Task: estimate the r²SCAN+rVV10 result for Pt$_{3}$S$_{2}$ in Immm.
Answer: width of the photon-energy range with indefinite permittivity 0.00 eV, chroma C* 2, perceptual lightness L* 73, a* value -1, b* 2 and minimum plasma energy over polarizations 3.94 eV

Q: What does G₀W₀@r²SCAN give for SbTe$_{4}$ in R-3m?
A: The τ$_{e}$ at 2 eV (G₀W₀) is 6.1 fs, the G0W0 electron inelastic mean free path at 2 eV is 4.9 nm, the G0W0 electron inelastic mean free path at 5 eV is 4.0 nm, the quasihole lifetime at 2 eV from one-shot GW is 6.5 fs and the inelastic mean free path (IMFP) of 2 eV holes from G₀W₀ is 7.9 nm.

Task: estimate the DFT (r2SCAN) result for BiB3O6 in P21.
Answer: shear modulus μ 110 GPa and E-modulus 267 GPa

Task: estimate the DFT (r2SCAN) result for the (20-23) Tc$_{3}$ReSc$_{2}$ surface in P6$_{3}$/mmc.
Answer: surface energy σ 2.60 J/m2

Q: What does DFT (r2SCAN) give for Al$_{5}$Bi$_{2}$LaS$_{12}$ in I4$_{1}$/acd?
A: The density is 4.16 g/cm³, the formation energy with respect to competing phases is 17 meV atom⁻¹ and the cohesive energy (E$_{coh}$) is 4.29 eV/atom.

Q: What does DFT (PBEsol) give for AgRhScDy in F-43m (remark: 4f moments left out)?
A: The magnetization M is 0.00 μB per atom.

Q: What does hybrid DFT (HSE06) give for SnSi$_{2}$O$_{6}$ in C2/c?
A: The calculated lowest direct bandgap is 5.33 eV.

Task: estimate the r²SCANh, of the electrons alone, at long wavelengths result for CaCdTi2O6 in P21/m.
Answer: birefringence Δn 0.053 and optical refractive index 2.358